Calculated properties

TPSS predicts that Al2GaIn3As6 (No. 8) has a mean electron effective mass of 0.04 electron masses.
GGA-PBEsol gives FeKSe2 (No. 15) (remark: doubtful: the gap is so narrow that the bands may be inverted) a mean electron effective mass of 2.09 electron masses.
GLLB-SC predicts that Sr4SeTe3 (No. 65) (+1.2% uniaxial strain along [100]) (remark: doubtful) has a mean electron effective mass of 0.38 electron masses.
HLE17 predicts that Sn2TiS6 (No. 162) has a mean electron effective mass of 0.67 electron masses.